First-principles data

r2SCAN+rVV10 gives initially unpassivated ZrN(100) with oxygen adsorbed to an areal density of 4.8 atoms/nm² (in-plane supercell area: 0.84 nm2) (remark: a rebuilt layer, which a real surface needn't reach; from a provisional projection) an average Zr-N back-bond ICOHP before surface modification (bonds that stay intact, surface Zr that receives 2 added O) of -3.58 eV and a final-state average ICOHP of the unbroken back bonds to N of surface Zr atoms having 2 added O neighbours of -5.74 eV. r2SCAN+rVV10 gives a rearranged form of bare β-Si3N4(0001), after adsorbing 12.0 H per nm² (1.50 nm² cell) (remark: a rebuilt layer, which a real surface needn't reach; from a provisional projection) an average Si-N back-bond ICOHP before surface modification (bonds that stay intact, surface Si that receives 1 added H) of -8.46 eV and a final-state average ICOHP of the unbroken back bonds to N of surface Si atoms having 1 added H neighbours of -7.90 eV.